DFT results

| crystal | symmetry | system | theory | result |
|---|---|---|---|---|
| Ge2SSe | - | sheet | WC | E_vac − E_CBM 3.42 eV |
| scandium lead niobium oxide (ScPb2NbO6) | Amm2 | -1.5% biaxial strain in the (001) plane, other dimensions held | DFT (r2SCAN) | hole eff. mass (directional harmonic avg.) 0.581 m_e; strain energy per atom 6.830 meV atom⁻¹; average in-plane normal stress (+ tensile, − compressive) -4.926 GPa |